orthorhombic NiSi (No. 62), Rh_Ni defect, rich limits from the elemental reference phases or the onset of spontaneous vacancy formation, neglecting secondary compound phases | RPBE on r2SCAN geometries (remark: not checked against measurements) | defect formation energy of dissolved Rh, Ni-rich chemical potentials, bulk Rh reference: -0.64 eV | defect formation energy of dissolved Rh, Si-rich chemical potentials, bulk Rh reference: -1.56 eV
cubic Y2O3 (Ia-3), F on O's site next to F on O's site, charge +1, spin 1/2, about C1 symmetry, nucleus: Y with 4 O at 2.19 to 2.30 Å and 2 F at 2.32 to 2.42 Å, with the most spin | PBEsol on HSE06 geometries (remark: hardly checked against measurements for such a metal; this charge is never the stable one; the orbital term is left out, and may be large; the isotropic part lacks core polarization) | isotropic hyperfine constant a of yttrium-89: -44.9 MHz | axial component b of the ⁸⁹Y hyperfine tensor (where A∥ = a + 2b): -3.69 MHz
CH2CHCHC* on TiSi2(131) (C54 phase, Si/Ti termination, cell with a < b < c) | r2SCAN+rVV10//rev-vdW-DF2 (remark: the same calculation in rev-vdW-DF2 missed its lab check) | formation energy ΔEf with respect to gaseous CH4 and H2: 3.83 eV
initially bare Si(100), with buckled dimers (p(2×2)), then modified (added HBr: 3.4 per nm²), recoil ejection of H from the surface, kick along the outward normal to the H atom, which has 1 H-Si bond to the surface and lies 0.62 Å below the highest atom, 1.18 nm² cell at 0 K | r2SCAN meta-GGA (remark: this method missed its lab check on differences between elements' cohesive energies) | energy cost of removing a neutral hydrogen atom with all atomic positions fixed: 3.52 eV
surface step MoF5* + Si* → MoF4* + SiF* on the Si-terminated tetragonal MoSi2(112) surface carrying 16.9 preadsorbed Si per nm², slab area 1.24 × 10⁻¹⁴ cm² per cell | optB88-vdW//rev-vdW-DF2 (remark: the same calculation in rev-vdW-DF2 missed its lab check on clean surfaces' barriers; the layer has a lower arrangement that the search missed; the surface itself rearranges; the layer rearranges into a lower form than its reference; the clean surface was searched harder than the layer) | difference in gas-referenced transition-state energy between the covered and clean surfaces (covered − clean): 0.82 eV
(0001)-oriented wurtzite AlN between shorted (111)-oriented platinum electrodes, 8 cation planes thick, fcc Pt strained to fit the film, single domain, with 1/3 O added for each outermost cation at its top interface, polarized away from the top interface | PBEsol on r2SCAN+rVV10 geometries (remark: not checked against measurements; an electrode reconstructed; an interface reacted; an electrode reconstructed in the reference capacitor) | n-type Schottky barrier shift at the top interface with respect to the stoichiometric case: -0.15 eV
single Bi adatom at a densely packed step edge of Al(100) | transition-state theory on RPBE with r2SCAN+rVV10's prefactor (remark: the same calculation in r2SCAN+rVV10 missed its lab check on barriers) | hopping rate per path for step descent at 25 °C: 0.46 s⁻¹ | hopping rate per path for step descent at 100 °C: 150 s⁻¹ | hopping rate per path for step descent at 250 °C: 100000 s⁻¹ | hopping rate per path for step descent at 400 °C: 4e+06 s⁻¹
the reaction SiH2I2* → SiH2I* + I* on Si-terminated CoSi2(111) precovered with 1.3 iPr-amd per nm², 1.49 nm² cell, iPr-amd: N,N'-diisopropylacetamidinate | RPBE//rev-vdW-DF2 (remark: not checked against measurements) | ΔEr (each adsorbed species calculated separately): -0.19 eV
H at an interstitial site in amorphous In-Ga-Mg oxide (In:Ga:Mg = 1:1:1 at. ratio) | DD-PBE0 (remark: a learned potential made the glass; not checked against measurements; in r2SCAN it would probably ionise first at some sites) | lowest single-hop barrier, standard deviation over sites (q = -1, H moves among the metals): 0.33 eV
gaseous S(NEt2)2, name: bis(diethylamido)sulfur | r2SCAN-D4//ωB97X-D3(BJ) (remark: not checked against measurements) | VIE: 7.68 eV | AIE: 6.67 eV
wurtzite AlN (P63mc), Cr on Al's site, net spin 3 μB at charge 0 and 4 μB at charge -1 | r2SCAN meta-GGA | mass-weighted displacement ΔQ between charge states 0 and -1: 1.00 amu^½ Å | maximum displacement of any atom between the q = 0 and q = -1 geometries: 0.12 Å
gas-phase reaction SiI2(OCH3)2 + HI → SiI3OCH3 + CH3OH | ωB97X-D3(BJ) | ΔS‡(298 K, 1 bar) relative to separated reactants on the singlet surface: -156.9 J/(mol K) | ZPE contribution to ΔH‡ relative to the separated reactants on the singlet surface: 12.8 kJ/mol
Ga dangling bond (backed by two As and one O) with Ge in place of the Ga near the interface of Al2O3 on cation-terminated In0.5Ga0.5As(001), depth 0.3 Å in In0.5Ga0.5As from interface 2, between its lower cation-terminated (001) face and Al2O3 | r2SCAN meta-GGA (remark: one site in one model; shallow levels aren't counted) | charge state stable throughout the band gap of In0.5Ga0.5As: 0.00 e
amorphous oxide of Ga and Zn in the atomic ratio 1:1, Zn atom (bonded to 4 O; 3.44 Å from the defect) (the lower in coupling of 2 such) at an O vacancy holding two H (charge +2; as one H on metal and a hydroxyl; the missing O was bonded to 2 Ga and 1 Zn; nearest metals Zn at 1.7 Å, Ga at 1.8 Å, Ga at 3.0 Å, Ga at 3.1 Å and Ga at 3.6 Å) | HSE06 on r2SCAN geometries (remark: such values missed their lab check; a learned potential made the glass; includes a lasting rearrangement of the glass) | nuclear quadrupole coupling constant C_Q of ⁶⁷Zn: 20.3 MHz
gas-phase dissociative ionization e⁻ + Nb(O)H(OiPr)2 → NbH(OiPr)2 + O⁺ + 2 e⁻ | r2SCAN-D4//ωB97X-D3(BJ) (remark: not checked against measurements) | thermodynamic threshold energy at 0 K: 21.45 eV
glassy InGaZnO4, O atom (bonded to 2 In and 2 Zn; 3.50 Å from the defect) at an O vacancy (charge +2; the missing O was bonded to 1 In, 1 Ga and 2 Zn; nearest metals Zn at 1.9 Å, Ga at 2.0 Å, Zn at 2.4 Å, In at 2.5 Å and Ga at 3.2 Å) | HSE06 on r2SCAN geometries (remark: such values missed their lab check; a learned potential made the glass) | ¹⁷O QCC (C_Q): 4.18 MHz
HBr adsorbate on hydroxylated α-phase Al2O3(1-102) with surface densities of 4.1 nm⁻² terminal OH and 4.1 nm⁻² bridging OH, 0.82 intact molecules per nm² | r2SCAN+rVV10 (remark: not checked against measurements; at best metastable, as a reacted form is lower in r2SCAN+rVV10) | adsorption energy (negative if bound): -0.43 eV
cubic Sc2O3, Ta_i defect | DD-RSH-CAM | shortest Ta–O separation, defect charge +5: 1.94 Å | shortest Ta–O separation, defect charge +4: 1.99 Å | shortest Ta–O separation, defect charge +3: 2.05 Å | shortest Ta–O separation, defect charge +2: 2.14 Å | shortest Ta–O separation, defect charge +1: 2.16 Å | shortest Ta–O separation, defect charge 0: 2.19 Å
beta-Ga2O3 (No. 12), Ca_Ga–Hf_Ga, charge +1, spin 1/2, on the Ga site with 6 O at a mean 2.00 Å and the Ga site with 6 O at a mean 2.00 Å, about C1 symmetry, nucleus: O with 2 Ga at 1.91 to 2.07 Å and 1 Ca at 2.29 Å, with the most spin | PBEsol on HSE06 geometries | ¹⁷O A_iso: -24.6 MHz | A_dip(¹⁷O) (A∥ = A_iso + 2A_dip): -76.2 MHz | CQ(¹⁷O): -7.03 MHz | net spin within the atom's Voronoi cell: 0.521 electrons
reaction iPr-amd* → CH3CH(CH3)NCCH3* + CH3CH(CH3)N* on Al-terminated Ni2Al3(10-11), iPr-amd: N,N'-diisopropylacetamidinate | rev-vdW-DF2 (remark: not checked against measurements) | ΔEr (each adsorbed species calculated separately): -0.87 eV
Rh(111) with no preadsorbed species, band of the Mo-O stretch of O bonded to Mo and Rh (one mode per cell) at the reacting site after the step MoO2Cl* → MoO2* + Cl* (earlier: MoO2Cl2 dissociates at its bond to Cl), computational cell 1.0 nm² in area | DFT (PBEsol) (remark: the product may have lower forms) | average length of the stretching bonds: 1.790 Å
cubic InP (No. 216), Ga_P defect, charge -1, spin 1/2, about C1 symmetry, nucleus: In with 1 Ga at 2.55 Å and 3 P at 2.57 to 2.62 Å, 2.55 Å from the atom with the most spin | r2SCAN on HSE06 geometries | net spin within the atom's Voronoi cell: 0.045 electrons
hydroxyl-covered wurtzite-type ZnO(0001) bearing 5.6 bridge-bonded OH groups per square nanometer, Sn atom (in C3H9O3Sn; bonded to 3 O, and to 2 O of the surface) of the adsorbed product of the step O-H* + Sn(OMe)4 → O-Sn(OMe)3* + MeOH, areal coverage of 0.92 per square nanometer | r2SCAN+rVV10 (remark: the slab has an unscreened polarization field; the product may have lower forms) | minimum Sn–O bond length: 1.97 Å | longest Sn–O bond: 2.08 Å | minimum adsorbate–substrate bond length d(Sn–O): 1.95 Å | max. Sn-O bond length (adsorbate-substrate): 2.09 Å | z coordinate relative to the highest non-hydrogen atom of the slab without adsorbate: 1.4 Å
zinc-blende GaAs, Ir_Ga defect, spin-polarized, total moment 2 μB at charge state 0 and 3 μB at charge state -1 | DD-r2SCAN (remark: the spin is unsure) | E(-1/0) - E_VBM: 0.84 eV | E_CBM - E(-1/0): 0.51 eV
CHCCH* → CHCC* + H* on Al/Ru-terminated RuAl(110) | r2SCAN+rVV10//rev-vdW-DF2 (remark: not checked against measurements; the slab's lower magnetic state isn't used) | ΔEr (each adsorbed species calculated separately): -0.42 eV
amorphous In-Ga oxide (In:Ga = 2:1), In atom (neighbours O at 2.12, 2.13, 2.20, 2.29, 2.31 and 2.46 Å; nearest metal Ga at 3.15 Å; 2.14 Å from the defect) at an O vacancy (charge +1; the missing O was bonded to 2 In and 1 Ga; nearest metals Ga at 1.8 Å, In at 2.1 Å, In at 2.3 Å, In at 3.2 Å and Ga at 3.3 Å) | LAK on r2SCAN geometries (remark: a learned potential made the glass; the structure isn't a minimum in HSE06; it may ionize in a larger cell; this form is never the stable one in HSE06) | spin-up minus spin-down s-electron count in the atomic PAW sphere: 0.023 electrons | p-electron spin moment of the atom within its PAW sphere: 0.016 electrons | d spin density integrated over the atom's PAW sphere: 0.004 electrons
amorphous In-Ga oxide (In:Ga = 1:5), O atom (bonded to 3 Ga; 2.65 Å from the defect) at an O vacancy (charge 0; the missing O was bonded to 3 Ga; nearest metals Ga at 1.4 Å, Ga at 1.7 Å, Ga at 2.1 Å, Ga at 3.1 Å and Ga at 3.6 Å) | LAK on r2SCAN geometries (remark: such values missed their lab check; a learned potential made the glass) | ¹⁷O QCC (C_Q): 3.71 MHz
bare (110)-oriented molybdenum surface, surface Mo atom (bonded to 10 Mo, and to N of the adsorbate; 0.1 Å above the adsorbate-free surface's top heavy atom; one of 5 alike) beside reacted W(NtBu)2(NMe2)2 (split into C10H24N3W (on Mo) and C2H6N (on Mo)), areal coverage of 0.65 per square nanometer | PBEsol ΔSCF on r2SCAN+rVV10 geometries (remark: its lab check passed, but had no case like this; other products may be lower) | Mo 3d5/2 core-level binding energy relative to EF (calibrated against one experimental peak): 227.84 eV | molybdenum 3d5/2 core-electron binding energy shift (ΔCEBE) from the same level in the substrate: -0.06 eV
BN (F-43m), La on B's site, neutral | PBEsol (partly with r2SCAN force constants) + T-matrix (remark: not checked against measurements; from a small supercell, whose images affect the defect strongly) | frequency of the lowest phonon-scattering resonance, sharp or broad, determined from scattering phase shifts: 4.4 THz
the reaction AlI2* → AlI* + I* on Al/Cu-terminated η2-CuAl(001) (axes b < c < a) | optB88-vdW//rev-vdW-DF2 (remark: the same calculation in rev-vdW-DF2 missed its lab check) | activation energy from the adsorbed reactant: 0.05 eV
the aqueous conversion of [MoO2(C2HO4)2(C2O4)]²⁻ (distorted octahedral, singlet, ligand bound by 4 carboxyl O, protonated at carboxyl O ×2) to [MoO(C2O4)3]²⁻ (pentagonal bipyramidal, singlet, ligand bound by 6 carboxyl O), balanced by liquid water; ligand, in any protonation state: oxalate | ωB97M-V/SMD//B3LYP-D4 with no outer waters (remark: not checked against measurements) | standard Gibbs energy change (ΔG°, 25 °C): 16.2 kJ/mol
amorphous oxide of In and Ga in the atomic ratio 1:1, O atom (bonded to 1 In and 2 Ga; 2.92 Å from the defect) at an O vacancy (charge 0; the missing O was bonded to 1 In and 2 Ga; nearest metals Ga at 1.5 Å, Ga at 1.7 Å, In at 2.3 Å, In at 3.5 Å and In at 3.6 Å) | LAK on r2SCAN geometries (remark: such values missed their lab check; a learned potential made the glass) | ¹⁷O QCC (C_Q): 4.01 MHz